Simulation summary

According to PET-OMat-S (machine-learned potential), the neutral As_i defect in zinc-blende gallium(III) arsenide (supercell size: 32 atoms, chemical potential limit: As-rich) has a formation energy E_f of 3.16 eV. According to r²SCAN, the neutral v_O defect (1-fold site) in tetragonal perovskite PTO (30-atom cell, chemical potentials of the pure elements) has a formation energy E_f of 5.52 eV. According to PBEsol, a neutral Al vacancy (site 2 of 3) in Al5InN6 (P2/m) (24-atom cell, from the pure elements) has a formation energy E_f of 7.16 eV. At the PBE level, the neutral v_Ta defect in TiSi2TaC4 (#156) (32-atom cell, chemical potentials of the pure elements) shows a formation energy E_f of 3.95 eV. According to PBEsol, the neutral v_As defect in Li6SbAs (#166) (32-atom cell, chemical potentials of the pure elements) has a formation energy E_f of 3.65 eV. According to PBEsol, the neutral H_i defect in ZnAgPt2 (#47) (in-plane biaxial strain of +1%, (100)-oriented ({100} in the tetragonal setting), supercell size 32 atoms, elemental reference states) has a formation energy E_f of -0.14 eV. At the MACE-MPA-0 (machine-learned potential) level, the neutral v_Co defect (site 3 of 3) in Al2NiCo (#44) (24-atom cell, chemical potentials of the pure elements) shows a formation energy E_f of 0.98 eV. At the MACE-MPA-0 (machine-learned potential) level, the neutral v_C defect (next to 6 Ta) in Ta2HfC3 (#164) (24-atom cell, chemical potentials of the pure elements) shows a formation energy E_f of 0.82 eV. At the PET-OMat-S (machine-learned potential) level, the neutral v_Y defect in rock-salt yttrium monosulfide (supercell size: 32 atoms, chemical potential limit: Y-rich) shows a formation energy E_f of 1.13 eV. According to r²SCAN, the neutral v_Te defect (site 2 of 5) in Te5Se7 (#1) (supercell size: 36 atoms, chemical potential limit: Se-rich) (remark: doubtful: it includes the strain energy of another functional's geometry) has a formation energy E_f of 0.57 eV. At the PBEsol level, the neutral v_N defect (site 2 of 2) in δ3-molybdenum mononitride (supercell size: 32 atoms, chemical potential limit: Mo-rich) shows a formation energy E_f of 0.79 eV. At the r²SCAN+rVV10 level, the neutral Ga_Sc defect in AlGaScN3 (#156) (24-atom cell, chemical potentials of the pure elements) (remark: doubtful: it includes the strain energy of another functional's geometry) shows a formation energy E_f of 3.93 eV. At the PBEsol level, a neutral O vacancy (next to 2 Ta) in YTaO4 (I-4m2) (30-atom cell, from the pure elements) shows a formation energy E_f of 6.34 eV. At the PBEsol level, a neutral Te vacancy (site 1 of 3) in a sheet of Sb4SeTe5 (20-atom cell, from the pure elements) shows a formation energy E_f of 1.45 eV. According to r²SCAN, a neutral Ni-on-Co antisite in HfCoNiSi2 (I-4m2) (25-atom cell, from the pure elements) (remark: doubtful: it includes the strain energy of another functional's geometry) has a formation energy E_f of -0.20 eV. At the r²SCAN level, a neutral H interstitial in CsCl-type RuSi (Pm-3m) (32-atom cell, Si-rich) (remark: doubtful: it includes the strain energy of another functional's geometry) shows a formation energy E_f of 1.84 eV. According to rSCAN, the neutral v_N defect (site 1 of 6) in Al5GaN6 (#156) (48-atom cell, chemical potentials of the pure elements) (remark: doubtful: it includes the strain energy of another functional's geometry) has a formation energy E_f of 6.38 eV. At the PBE level, the neutral v_C defect (site 2 of 3) in SiC (silicon carbide) (#44) (supercell size: 30 atoms, chemical potential limit: Si-rich) shows a formation energy E_f of 2.55 eV. According to PET-OMat-S (machine-learned potential), a neutral Te vacancy in HfTeS2 (P21/m) (32-atom cell, from the pure elements) (remark: doubtful: it includes the strain energy of another functional's geometry) has a formation energy E_f of -0.45 eV. According to rev-vdW-DF2, a neutral S vacancy (site 2 of 5) in Hf3S5Se (P3m1) (36-atom cell, from the pure elements) has a formation energy E_f of 4.34 eV. According to LDA, a neutral Zn vacancy in MgZnSn2O6 (R3) (40-atom cell, from the pure elements) has a formation energy E_f of 6.82 eV. According to revTPSS, the neutral v_Al defect (site 2 of 4) in Al2InN3 (#8) (36-atom cell, chemical potentials of the pure elements) (remark: doubtful: it includes the strain energy of another functional's geometry) has a formation energy E_f of 9.06 eV. According to PBEsol, the neutral H_i defect in Ga2AlInO6 (#1) (30-atom cell, chemical potentials of the pure elements) (remark: doubtful: it relaxed to a cell whose proportions differ from the given one's by over 8%) has a formation energy E_f of 0.72 eV. According to SevenNet-l3i5 (machine-learned potential), a neutral O vacancy (site 5 of 5) in SiO2 (C2) (36-atom cell, O-rich) has a formation energy E_f of 5.95 eV. According to PBE+D3(BJ), the neutral v_Cd defect (site 2 of 2) in ZnCd6S7 (#146) (28-atom cell, chemical potentials of the pure elements) (remark: doubtful: it includes the strain energy of another functional's geometry) has a formation energy E_f of 4.04 eV. According to PET-OMat-S+D3(BJ) (machine-learned potential), the neutral v_Ga defect (site 4 of 7) in Ga7InSe8 (#156) (48-atom cell, chemical potentials of the pure elements) has a formation energy E_f of 2.53 eV. According to PBE, a neutral La vacancy in CsCl-type LaHg (Pm-3m) (32-atom cell, Hg-rich) has a formation energy E_f of 0.41 eV. According to LDA, the neutral v_N defect in δ-titanium mononitride (supercell size: 32 atoms, chemical potential limit: Ti-rich) (remark: doubtful: it includes the strain energy of another functional's geometry) has a formation energy E_f of -0.97 eV. According to r²SCAN, the neutral H_i defect in TiHf3N4 (#221) (32-atom cell, chemical potentials of the pure elements) has a formation energy E_f of 1.63 eV. According to r²SCAN+D3(BJ), the neutral v_Ta defect in ZrTaS4 (#10) (24-atom cell, chemical potentials of the pure elements) has a formation energy E_f of 4.52 eV. At the PBE level, the neutral v_Sc defect in AlScIn2O6 (#187) (40-atom cell, chemical potentials of the pure elements) (remark: doubtful: it includes the strain energy of another functional's geometry) shows a formation energy E_f of 12.76 eV. According to PBEsol, a neutral Xe interstitial in HfWO5 (Pmc21) (28-atom cell, from the pure elements) has a formation energy E_f of 0.72 eV.